Calculated properties

[r²SCAN+rVV10] bare Cu(100), reaction MoCl5 → MoCl5* (between the inhibitors) at a full inhibitor layer of butanethiol (bound by BuSH → C4H9S* + ½ H2; 5.9 per nm²), less one molecule per cell,, 1.01 nm² cell (remark: not checked against measurements; the adsorbed precursor is ionized, so this holds only at about one per cell; the inhibitors move aside, over an unknown barrier; the reference layer relaxed to a lower form; the top may be a constrained point on the way into the layer): activation barrier from the adsorbed state = 0.47 eV